First-principles data

r2SCAN (CP2K, relaxed) predicts that the silicon atom hopping along the O-Si⁴⁺-O linkage in model B of the amorphous SiO$_2$ network (around site 110, Si-O-Si bond angles of 144° and 135°) has a formation energy with respect to the atom in crystalline silicon of 4.81 eV. r2SCAN (VASP, relaxed, arrangements: 3) predicts that S migrating along Si²⁺–O–Si³⁺ at the Si(110)/SiO$_2$ interface (model C, across site 28, Si–O–Si angle of 144°) has a formation energy with respect to the atom in crystalline silicon of 0.5 eV.